With rev-vdW-DF2, we obtain for ZrTi2SnSe8 (P2) a density of states N(E) averaged over approximately EF ± 0.4 eV of 0.328 states/eV per atom and a mixing energy relative to ZrSn3Se8 and ZrTi3Se8 in the P2/m structure of 27.22 meV atom⁻¹. With DFT-r2SCAN, we obtain for Ta-site Zr (Zr(Ta)) (site 1 of 3) in trigonal TaMoC2 (P3) (on 1 of 9 sublattice sites) a density of states N(E) averaged over approximately EF ± 0.4 eV of 0.299 states/eV per atom. Calculations on a neutral Ag vacancy in AgCu2Al4 (R-3m) (28-atom cell) with MS-B86bl yield a density of states N(E) averaged over approximately EF ± 0.4 eV of 0.287 states/eV per atom. Calculations on hexagonal LaAu5 (P6/mmm) with DFT-HSE06 yield a density of states N(E) averaged over approximately EF ± 0.4 eV of 0.423 states/eV per atom.